CoCuSn$_{8}$ (C222, no. 21) / SevenNet-l3i5 (machine-learned potential) / shear modulus (Hill average) 9.80 GPa / Young's modulus (Hill average) 27.67 GPa / Poisson's ratio (Hill average) 0.412 / longitudinal speed of sound in a polycrystal 2.958 km/s / transverse speed of sound in a polycrystal 1.143 km/s / elastic Debye temperature 134.3 K
Al$_{2}$Se$_{3}$ (Imm2, no. 44) / PBEsol / shear modulus (Hill average) 19.85 GPa / Young's modulus (Hill average) 49.19 GPa / Poisson's ratio (Hill average) 0.239 / longitudinal speed of sound in a polycrystal 3.838 km/s / transverse speed of sound in a polycrystal 2.247 km/s
HfRuTe (F-43m) / PBEsol / shear modulus (Hill average) 65.34 GPa / Young's modulus (Hill average) 172.4 GPa / elastic constant C11 251.7 GPa / elastic constant C12 113.3 GPa / elastic constant C44 62.87 GPa / Poisson's ratio (Hill average) 0.320
ordered Mg$_{0.375}$Hg$_{0.625}$S$_{0.625}$Te$_{0.375}$ (P3m1, no. 156) / PBEsol / shear modulus (Hill average) 13.52 GPa / Young's modulus (Hill average) 37.13 GPa / elastic constant C11 69.70 GPa / elastic constant C12 40.53 GPa / elastic constant C13 35.84 GPa / elastic constant C33 75.23 GPa
CsInTe$_{2}$ (I$\bar{4}$m2, no. 119) / PET-OMat-S (machine-learned potential) / shear modulus (Hill average) 11.05 GPa / Young's modulus (Hill average) 27.75 GPa / elastic constant C11 47.24 GPa / elastic constant C12 1.94 GPa / elastic constant C13 10.73 GPa / elastic constant C33 30.12 GPa
CdCN2 (R-3m) / PET-OMAD-S (machine-learned potential) / shear modulus (Hill average) 21.48 GPa / Young's modulus (Hill average) 59.81 GPa / highest zone-centre vibration of the computed cell 2030 cm⁻¹ / Poisson's ratio (Hill average) 0.392 / longitudinal speed of sound in a polycrystal 4.999 km/s / transverse speed of sound in a polycrystal 2.105 km/s
BeAg2SnTe4 (I-42m, tetragonal) / PET-OMat-S (machine-learned potential) / shear modulus (Hill average) 15.67 GPa / Young's modulus (Hill average) 41.72 GPa / elastic constant C11 53.93 GPa / elastic constant C12 36.41 GPa / elastic constant C13 32.73 GPa / elastic constant C33 59.21 GPa
CaRhGa (P4/nmm, no. 129) / MACE-MPA-0 (machine-learned potential) / shear modulus (Hill average) 26.56 GPa / Young's modulus (Hill average) 68.27 GPa / elastic constant C11 94.11 GPa / elastic constant C12 39.83 GPa / elastic constant C13 35.33 GPa / elastic constant C33 72.31 GPa
marcasite FeTe2 (Pnnm), at 4.5 GPa / r2SCAN / shear modulus (Hill average) 88.87 GPa / Young's modulus (Hill average) 213.7 GPa / Poisson's ratio (Hill average) 0.202 / longitudinal speed of sound in a polycrystal 5.295 km/s / transverse speed of sound in a polycrystal 3.236 km/s
Mn2Ge2STe3 (R3m) / MACE-MPA-0 (machine-learned potential) (remark: not the ground state) / shear modulus (Hill average) 19.19 GPa / Young's modulus (Hill average) 50.68 GPa / elastic constant C11 76.90 GPa / elastic constant C12 29.62 GPa / elastic constant C13 35.24 GPa / elastic constant C33 70.25 GPa
HfTiNbGa (P4mm) / MACE-MPA-0 (machine-learned potential) / shear modulus (Hill average) 47.14 GPa / Young's modulus (Hill average) 126.0 GPa / elastic constant C11 164.2 GPa / elastic constant C12 121.9 GPa / elastic constant C13 96.62 GPa / elastic constant C33 194.2 GPa
InGa2AlAs4 (I-4) / PET-OMAD-S (machine-learned potential) / shear modulus (Hill average) 32.02 GPa / Young's modulus (Hill average) 81.81 GPa / elastic constant C11 89.69 GPa / elastic constant C12 47.78 GPa / elastic constant C13 47.20 GPa / elastic constant C33 87.89 GPa
Hg$_{3}$GeO$_{4}$ (P1, no. 1) / r2SCAN+D3(BJ) / shear modulus (Hill average) 16.62 GPa / Young's modulus (Hill average) 44.06 GPa / Poisson's ratio (Hill average) 0.326 / longitudinal speed of sound in a polycrystal 2.704 km/s / transverse speed of sound in a polycrystal 1.375 km/s
H$_{2}$GaCl$_{5}$ (P1, no. 1) / PET-OMAD-S+D3(BJ) (machine-learned potential) / shear modulus (Hill average) 5.96 GPa / Young's modulus (Hill average) 13.89 GPa / Poisson's ratio (Hill average) 0.166
ScZr$_{4}$Cd (Cmmm, no. 65) / PBEsol / shear modulus (Hill average) 21.86 GPa / Young's modulus (Hill average) 60.41 GPa / Poisson's ratio (Hill average) 0.382 / longitudinal speed of sound in a polycrystal 4.147 km/s / transverse speed of sound in a polycrystal 1.815 km/s / elastic Debye temperature 218.5 K
ordered Cd$_{0.25}$Zn$_{0.75}$Se$_{0.75}$Te$_{0.25}$ (R3m, no. 160) / vdW-DF2 / shear modulus (Hill average) 17.18 GPa / Young's modulus (Hill average) 45.15 GPa / elastic constant C11 69.26 GPa / elastic constant C12 30.48 GPa / elastic constant C13 23.95 GPa
In$_{6}$BiSb$_{2}$Te$_{2}$Se (C2/m, no. 12) / PET-MAD-S 1.6 (machine-learned potential) / shear modulus (Hill average) 26.40 GPa / Young's modulus (Hill average) 67.30 GPa / highest zone-centre vibration of the computed cell 140.3 cm⁻¹ / Poisson's ratio (Hill average) 0.275 / longitudinal speed of sound in a polycrystal 3.449 km/s / transverse speed of sound in a polycrystal 1.923 km/s
WCu$_{5}$ (P$\bar{6}$2m, no. 189) / PET-OMAD-S (machine-learned potential) / shear modulus (Hill average) 66.12 GPa / Young's modulus (Hill average) 176.7 GPa / elastic constant C11 292.1 GPa / elastic constant C12 160.8 GPa / elastic constant C13 103.6 GPa / elastic constant C33 302.1 GPa
LiRuCl6 (R-3) / PBEsol (remark: not the ground state) / shear modulus (Hill average) 10.93 GPa / Young's modulus (Hill average) 27.11 GPa / elastic constant C11 30.62 GPa / elastic constant C12 8.94 GPa / elastic constant C13 10.24 GPa / elastic constant C33 37.52 GPa
L12 ZrIr$_{3}$ / PET-OMAD-S (machine-learned potential) / shear modulus (Hill average) 150.2 GPa / Young's modulus (Hill average) 378.4 GPa / elastic constant C11 404.1 GPa / elastic constant C12 191.8 GPa / elastic constant C44 189.4 GPa / Poisson's ratio (Hill average) 0.260
CsCl-type PdCu / PET-OMAD-S (machine-learned potential) / shear modulus (Hill average) 47.60 GPa / Young's modulus (Hill average) 130.5 GPa / elastic constant C11 184.9 GPa / elastic constant C12 159.4 GPa / elastic constant C44 105.3 GPa / Poisson's ratio (Hill average) 0.370
ordered PbSnTe$_{0.5}$S$_{0.5}$Se (Pm, no. 6) / PET-OMAD-S (machine-learned potential) / shear modulus (Hill average) 18.00 GPa / Young's modulus (Hill average) 46.65 GPa / highest zone-centre vibration of the computed cell 170.1 cm⁻¹ / energy of mixing from PbSnSSe and PbSnTeSe in the P21/m structure 19.06 meV/atom / Poisson's ratio (Hill average) 0.296 / longitudinal speed of sound in a polycrystal 2.957 km/s
Y$_{3}$AgGa$_{2}$ (P4/mmm, no. 123) / PET-OMat-S (machine-learned potential) / shear modulus (Hill average) 25.90 GPa / Young's modulus (Hill average) 68.41 GPa / elastic constant C11 76.59 GPa / elastic constant C12 55.43 GPa / elastic constant C13 56.83 GPa / elastic constant C33 81.53 GPa
Pt2Te2SeS (Pm) / PET-OMat-S (machine-learned potential) / shear modulus (Hill average) 30.60 GPa / Young's modulus (Hill average) 75.55 GPa / Poisson's ratio (Hill average) 0.235 / longitudinal speed of sound in a polycrystal 3.107 km/s / transverse speed of sound in a polycrystal 1.829 km/s / elastic Debye temperature 212.6 K